{"compound": "NaYF4", "space_group": "P3", "method": "r²SCAN0", "total magnetic moment per atom [μB/atom]": 0.0}